DFT results

Formula & System & Functional & Remark & Result \\
\hline
amorphous In$_2$O$_3$ (a-In$_2$O$_3$) & O atom (bonded to 4 In; 3.44 Å from the defect) at interstitial H (charge -1; as a hydroxyl; nearest metals In at 2.6 Å, In at 2.7 Å, In at 2.8 Å, In at 2.8 Å and In at 2.9 Å) & DFT-r2SCAN & such values missed their lab check; a learned potential made the glass; metals trap two of the electrons, and in HSE06 such forms are almost never as stable as charge +1; includes a lasting rearrangement of the glass & nuclear quadrupole coupling constant C_Q of ¹⁷O -3.44 MHz; asymmetry parameter η of the electric field gradient tensor 0.55 \\
amorphous In-Ga-Zn-O (In:Ga:Zn = 2:1:3) & O atom (bonded to 1 In, 1 Ga and 2 Zn; to 2 In, 1 Ga and 2 Zn without the defect; 2.93 Å from the defect) at an O vacancy (charge 0; the missing O was bonded to 2 In and 1 Zn; nearest metals Zn at 1.3 Å, In at 2.1 Å, In at 2.2 Å, Ga at 2.9 Å and Ga at 3.0 Å) & DFT-r2SCAN & such values missed their lab check; a learned potential made the glass & nuclear quadrupole coupling constant C_Q of ¹⁷O 4.57 MHz; asymmetry parameter η of the electric field gradient tensor 0.54 \\
amorphous indium-gallium oxide (1:1 In:Ga) & O atom (of a hydroxyl; neighbours In at 2.09 Å (which has 6 O), In at 2.23 Å (5 O); H at 0.980 Å; 0.98 Å from the defect) at interstitial H (charge -1; as a hydroxyl; nearest metals Ga at 2.4 Å, In at 2.5 Å, In at 2.6 Å, Ga at 2.6 Å and Ga at 2.8 Å) & LAK on r2SCAN geometries & such values missed their lab check; a learned potential made the glass; it may ionize in a larger cell; metals trap two of the electrons, and in HSE06 such forms are almost never as stable as charge +1; includes a lasting rearrangement of the glass; the sign means little, as η is near 1 & nuclear quadrupole coupling constant C_Q of ¹⁷O -4.83 MHz; asymmetry parameter η of the electric field gradient tensor 0.90 \\
amorphous indium-zinc oxide (1:5 In:Zn) & O atom (bonded to 1 In and 3 Zn; 3.62 Å from the defect) at interstitial H (charge -1; as a hydroxyl; nearest metals Zn at 2.4 Å, Zn at 2.6 Å, Zn at 2.7 Å, Zn at 2.9 Å and Zn at 3.0 Å) & LAK on r2SCAN geometries & such values missed their lab check; a learned potential made the glass; it may ionize in a larger cell; metals trap two of the electrons, and in HSE06 such forms are almost never as stable as charge +1 & nuclear quadrupole coupling constant C_Q of ¹⁷O 3.08 MHz \\
amorphous indium-zinc oxide (2:1 In:Zn) & O atom (bonded to 2 In and 2 Zn; 2.76 Å from the defect) at interstitial H (charge -1; as H on metal; nearest metals Zn at 1.7 Å, In at 2.0 Å, Zn at 2.5 Å, In at 3.1 Å and In at 3.3 Å) & HSE06 on r2SCAN geometries & such values missed their lab check; a learned potential made the glass; usually not the lowest form at this charge; includes a lasting rearrangement of the glass & nuclear quadrupole coupling constant C_Q of ¹⁷O -2.27 MHz \\
amorphous gallium-zinc oxide (2:1 Ga:Zn) & O atom (bonded to 2 Ga and 1 Zn; 2.81 Å from the defect) at interstitial H (charge -1; as H on metal; nearest metals Ga at 1.7 Å, Ga at 1.8 Å, Zn at 2.7 Å, Zn at 3.0 Å and Ga at 3.1 Å) & DFT-r2SCAN & such values missed their lab check; a learned potential made the glass; usually not the lowest form at this charge & nuclear quadrupole coupling constant C_Q of ¹⁷O 5.26 MHz; asymmetry parameter η of the electric field gradient tensor 0.78 \\
amorphous In-Ga-Zn-O (In:Ga:Zn = 3:2:1) & O atom (bonded to 2 In, 1 Ga and 1 Zn; 3.79 Å from the defect) at an O vacancy with one H 2.0 Å away (charge -1; as H on metal; the missing O was bonded to 3 In and 1 Ga; the metals nearest to the vacant site are Ga at 1.8 Å, In at 1.8 Å, In at 2.2 Å, In at 2.4 Å and Ga at 3.8 Å) & HSE06 on r2SCAN geometries & such values missed their lab check; a learned potential made the glass; it may ionize in a larger cell; metals trap two of the electrons, and in HSE06 such forms are almost never as stable as charge +1 & nuclear quadrupole coupling constant C_Q of ¹⁷O -2.83 MHz \\
amorphous In-Ga-Zn oxide (In:Ga:Zn = 2:3:1) & O atom (bonded to 1 In, 1 Ga and 1 Zn at 1.83 to 2.09 Å), defect-free, quenched sample 7 & DFT-r2SCAN & such values missed their lab check; a learned potential made the glass & nuclear quadrupole coupling constant C_Q of ¹⁷O 5.86 MHz; asymmetry parameter η of the electric field gradient tensor 0.50 \\
amorphous gallium-zinc oxide (1:1 Ga:Zn) & O atom (bonded to 2 Ga and 2 Zn; 3.06 Å from the defect) at an O vacancy holding two H (charge 0; as two H on metals; the missing O was bonded to 2 Ga and 1 Zn; nearest metals Ga at 1.8 Å, Zn at 2.0 Å, Zn at 3.0 Å, Zn at 3.1 Å and Ga at 3.2 Å) & DFT-r2SCAN & such values missed their lab check; a learned potential made the glass; includes a lasting rearrangement of the glass & nuclear quadrupole coupling constant C_Q of ¹⁷O 2.63 MHz; asymmetry parameter η of the electric field gradient tensor 0.71 \\
amorphous In-Ga-Zn-O (In:Ga:Zn = 3:1:1) & O atom (bonded to 3 In; 3.32 Å from the defect) at interstitial H (charge -1; as a hydroxyl; nearest metals In at 2.3 Å, Zn at 2.3 Å, Zn at 2.6 Å, In at 2.7 Å and In at 2.8 Å) & LAK on r2SCAN geometries & such values missed their lab check; a learned potential made the glass; it may ionize in a larger cell; metals trap two of the electrons, and in HSE06 such forms are almost never as stable as charge +1 & nuclear quadrupole coupling constant C_Q of ¹⁷O 4.37 MHz \\
amorphous In-Ga-Zn-O (In:Ga:Zn = 10:1:1) & O atom (bonded to 4 In; 3.84 Å from the defect) at an O vacancy (charge +2; the missing O was bonded to 4 In; nearest metals In at 2.0 Å, In at 2.2 Å, In at 2.3 Å, In at 2.3 Å and Ga at 3.4 Å) & LAK on r2SCAN geometries & such values missed their lab check; a learned potential made the glass & nuclear quadrupole coupling constant C_Q of ¹⁷O 2.98 MHz \\
amorphous gallium-zinc oxide (1:2 Ga:Zn) & O atom (bonded to 1 Ga and 3 Zn; 3.43 Å from the defect) at an O vacancy holding one H (charge +1; as H on metal; the missing O was bonded to 1 Ga and 2 Zn; nearest metals Ga at 1.7 Å, Zn at 1.9 Å, Zn at 3.3 Å, Zn at 3.3 Å and Ga at 3.3 Å) & DFT-r2SCAN & such values missed their lab check; a learned potential made the glass & nuclear quadrupole coupling constant C_Q of ¹⁷O -2.14 MHz; asymmetry parameter η of the electric field gradient tensor 0.15 \\